Crystal	Space group	Functional	Result
BaCa2La	P4/mmm	DFT (LDA)	density of states N(E) averaged over approximately EF ± 0.2 eV 1.346 states/eV per atom; ⟨vF⟩ 2.095 10⁵ m/s
LaCuAl5	No. 123	DFT (PBEsol)	bulk modulus B 77 GPa
Sc3Se2P2	C2/m	DFT (PBEsol)	E_f -1.39 eV per atom
FeSnSi	No. 139	r2SCAN+SOC	density of states N(E) averaged over approximately EF ± 0.4 eV 0.430 states/eV per atom; largest local spin magnetic moment μ_spin 1.359 μB; largest magnitude of the atomic orbital moment μL 0.023 μB